Computed values

* ordered InTe0.5Se0.5 (P-6m2): DFT-LDA (remark: without LO-TO splitting) ω_max(Γ) 218 1/cm
* half-Heusler TiPtGe (F-43m), -1% biaxial strain in the (111) plane: r2SCAN meta-GGA (remark: without LO-TO splitting) ω_max(Γ) 256 1/cm